Calculated properties

At the r2SCAN level, AuNi2La6 (Immm, no. 71) shows a mean Bader charge (La) of 0.82 e, a mean Bader charge (Ni) of -1.46 e and a mean Bader charge (Au) of -2.00 e.
According to r2SCAN, Rh3MgSc4 (P4/mmm, no. 123) has an absorption of a small sphere in water (400 to 700 nm) of 18 μm²/μm³ and an absorption of a small sphere in water (700 to 1350 nm) of 7.9 μm²/μm³.
At the r²SCAN+rVV10 level, ZnICl (Cmmm, no. 65) shows a theoretical least direct gap with spin-orbit coupling of 3.41 eV.
At the r²SCAN+rVV10 level, Nb3SBr7 (P3m1, no. 156) shows an electrons per atom (filled shells, Nb 4d) of 4.0, a band centre from the valence band top (filled shells, Nb 4d) of -2.53 eV, an electrons per atom (filled shells, S 3p) of 4.3, a band centre from the valence band top (filled shells, S 3p) of -3.12 eV, an electrons per atom (filled shells, Br 4p) of 5.2 and a band centre from the valence band top (filled shells, Br 4p) of -3.49 eV.
According to r2SCAN, LuAgC2O6 (C2/c, no. 15) has a volume of 11.9 Å³/atom.
According to r2SCAN, Ga5Co2Y (Immm, no. 71) has a magnetic moment of 0.00 μB/atom.
According to r²SCAN shifted to the HSE06 gap, Li4K2SbAs (Pmm2, no. 25) has a refractive index at 589 nm (along a) of 2.73, a refractive index at 589 nm (along b) of 2.95 and a refractive index at 589 nm (along c) of 2.99.
According to r2SCAN, GaCu12Ge3 (P4/mmm, no. 123) has an electrons per atom (filled shells, Ge 4s) of 1.6, a band centre from the Fermi level (filled shells, Ge 4s) of -9.11 eV, an electrons per atom (filled shells, Ge 4p) of 3.4 and a band centre from the Fermi level (filled shells, Ge 4p) of -4.29 eV.
At the r2SCAN level, Rh2ScGe2 (I4/mmm, no. 139) shows an interband ε2 (0.5 eV) of 47, an interband ε2 (0.75 eV) of 33, an interband ε2 (1 eV) of 29, an interband ε2 (1.25 eV) of 24, an interband ε2 (1.5 eV) of 20 and an interband ε2 (2 eV) of 18.
According to r²SCAN with spin–orbit coupling, WCaON2 (Pmc2_1, no. 26) has a valence spin splitting of 4 meV and a conduction spin splitting of 53 meV.
According to r2SCAN, Zn2AgSr4 (I4/mmm, no. 139) has a field gradient Vzz (Ag) of 5.58 ×10²¹ V/m² and a field gradient's asymmetry (Ag) of 0.00.
According to r2SCAN, Pb2RaAtF5 (P4/nmm, no. 129) has a volume of 21.4 Å³/atom.